compound, system, method, remark, result
Zr(NEtMe)4 adsorbed on β-Si3N4(0001) with 6.0 F and 6.0 NH per nm², "coverage 0.67 per nm², intact", r2SCAN+rVV10, -, shortest nonbonded distance from adsorbate H to surface H 1.98 Å
"HNEtMe adsorbed on Si0.5Ge0.5(100)-(2×1), with one H on each dimer atom", "coverage 0.82 per nm², intact", r2SCAN+rVV10, one random arrangement of the alloy, shortest nonbonded distance from adsorbate H to surface H 2.15 Å
"BMe3 adsorbed on TiN(111), with a full layer of NH in the places of the next N", molecularly adsorbed at 1.08 per nm², r2SCAN+rVV10, an idealized termination, shortest nonbonded distance from adsorbate H to surface H 2.15 Å
"Hf(NEtMe)4 adsorbed on Si(111), with one CH3 on each top Si atom", molecularly adsorbed at 0.65 per nm², r2SCAN+rVV10, -, shortest nonbonded distance from adsorbate H to surface H 2.25 Å; largest change in Hf-N bond length on adsorption -0.011 Å; largest change in C-H bond length on adsorption 0.010 Å